Si-I, substitutional chlorine (ClSi), net spin 0 μB at charge +1 and 1 μB at charge 0 | HSE06 (remark: the spin is unsure; may be a broken-symmetry spin state; other motions may carry the capture; such barriers missed their lab check, and real ones can be far lower) | Marcus capture barrier (electron capture at charge +1) 0.12 eV
monoclinic HfO2 [P21/c], As on O's site, on the O site with 3 Hf neighbours at a mean 2.08 Å, net spin 0 μB at charge +1 and 1 μB at charge 0 | HSE06 (remark: it has rearranged away from the named sites; one charge is never the lowest (negative U); such barriers missed their lab check, and real ones can be far lower) | Marcus capture barrier (electron capture at charge +1) 0.02 eV